formula, space group, case, functional, mean distance to the nearest neighbour [Å], distance between the film's outermost nuclei [Å], shortest distance between two atoms [Å]
Ti6C5, "C2/m, monoclinic", "(110) surface plane, 13.1 Å thin film", DFT (r2SCAN), 2.044, 12.19, 1.953